[DFT-r2SCAN] MoO8SiY2 (#82) (remark: signs depend on the cell's orientation): nonlinear optical coefficient d14 = 3.71 pm/V, nonlinear optical coefficient d31 = -3.06 pm/V
[DFT-r2SCAN] CuF6GaSr (#5) (remark: signs depend on the cell's orientation): nonlinear optical coefficient d22 = -5.25 pm/V, nonlinear optical coefficient d16 = -0.39 pm/V, nonlinear optical coefficient d23 = -0.36 pm/V, nonlinear optical coefficient d14 = 0.07 pm/V
[DFT-r2SCAN] B13Cs3H16 (#195) (remark: signs depend on the cell's orientation): nonlinear optical coefficient d14 = 0.02 pm/V
[DFT-r2SCAN] AlCa2InO5 (#36) (remark: signs depend on the cell's orientation): nonlinear optical coefficient d32 = 0.87 pm/V, nonlinear optical coefficient d31 = -0.73 pm/V, nonlinear optical coefficient d33 = -0.32 pm/V
[DFT-r2SCAN] KGeON (Pca21) (remark: signs depend on the cell's orientation): nonlinear optical coefficient d33 = 2.94 pm/V, nonlinear optical coefficient d31 = -1.08 pm/V, nonlinear optical coefficient d32 = -0.61 pm/V
[DFT-r2SCAN] α-Hg3S2Cl2 (I213) (remark: signs depend on the cell's orientation): nonlinear optical coefficient d14 = -0.34 pm/V
[DFT-r2SCAN] Mg2O3Zn (#9) (remark: signs depend on the cell's orientation): nonlinear optical coefficient d33 = 2.46 pm/V, nonlinear optical coefficient d12 = 1.61 pm/V, nonlinear optical coefficient d11 = -1.55 pm/V, nonlinear optical coefficient d31 = -1.16 pm/V, nonlinear optical coefficient d32 = -1.06 pm/V, nonlinear optical coefficient d13 = -0.01 pm/V
[DFT-r2SCAN] B5H2InO10 (#5) (remark: signs depend on the cell's orientation): nonlinear optical coefficient d22 = 0.53 pm/V, nonlinear optical coefficient d23 = -0.36 pm/V, nonlinear optical coefficient d14 = 0.27 pm/V, nonlinear optical coefficient d16 = 0.07 pm/V
[DFT-r2SCAN] GaSi3C3N (Pm) (remark: signs depend on the cell's orientation): nonlinear optical coefficient d11 = 5.53 pm/V, nonlinear optical coefficient d12 = -5.20 pm/V, nonlinear optical coefficient d13 = -5.04 pm/V, nonlinear optical coefficient d33 = 1.36 pm/V, nonlinear optical coefficient d31 = -0.26 pm/V, nonlinear optical coefficient d32 = 0.24 pm/V
[DFT-r2SCAN] Li2SrGeS4 (I-42m) (remark: signs depend on the cell's orientation): nonlinear optical coefficient d14 = -7.15 pm/V
[DFT-r2SCAN] BaGa4O8Sr (#44) (remark: signs depend on the cell's orientation): nonlinear optical coefficient d33 = -1.98 pm/V, nonlinear optical coefficient d32 = 1.24 pm/V, nonlinear optical coefficient d31 = 0.59 pm/V
[DFT-r2SCAN] strontium tungsten oxide (#36) (remark: signs depend on the cell's orientation): nonlinear optical coefficient d33 = 9.55 pm/V, nonlinear optical coefficient d31 = 5.07 pm/V, nonlinear optical coefficient d32 = 2.52 pm/V